Simulation summary

compound  symmetry  method  result
Na5MnO4  Pmn21, No. 31  r²SCAN+U  a-axis hole mass mh,a 15 m₀; c-axis hole mass mh,c 28 m₀
Tl3OsBr2Cl6  C2/m, No. 12  r²SCAN+rVV10  hole mass 31° off [101] 1.7 m₀; mh* along b 2.3 m₀; hole mass 20° off [10−1] 7.8 m₀
Sr2MnGaS5  P1, No. 1  r²SCAN  mh* (15° from c*) 11 m₀; mh* (19° from b) 14 m₀; effective hole mass along a direction tilted 15° from the normal to the b–c plane 23 m₀
Sr2H3F  Pmc21, No. 26  r²SCAN  a-axis hole mass mh,a 2.6 m₀; mh* along b 5.6 m₀; c-axis hole mass mh,c 10 m₀
ZnNiPuO6  C2/c, No. 15  r²SCAN+U  hole mass 29° off [10−1] 4.7 m₀; mh* along [101] 11 m₀; mh* along b 18 m₀
Ba3P2S8  R-3m, No. 166  r²SCAN+rVV10  hole eff. mass (ab plane) 1.9 m₀; c-axis hole mass mh,c 1.4 m₀
Sr3TeO6  P21/c, No. 14  r²SCAN  mh* along b 4.1 m₀; mh* (20° from c*) 5.2 m₀; hole effective mass at 20° from the a axis 7.5 m₀
KLiSnAs2  C2/m  r²SCAN+rVV10  mh* along b 0.33 m₀; a-axis hole mass mh,a 3.7 m₀
CsTi(C2O4)2·5H2O  P21/m  r²SCAN+U+rVV10  mh* along b 26 m₀
Li2CuHfO4  I-4m2, No. 119  r²SCAN  hole eff. mass (ab plane) 3.7 m₀; c-axis hole mass mh,c 4.3 m₀
KNd(SO4)2·H2O  P21/c, No. 14  r²SCAN  mh* along b 15 m₀; hole mass 12° off [101] 15 m₀; hole mass 10° off [10−1] 32 m₀
KPaTeO6  P-31c  r²SCAN  hole eff. mass (ab plane) 3.4 m₀; c-axis hole mass mh,c 16 m₀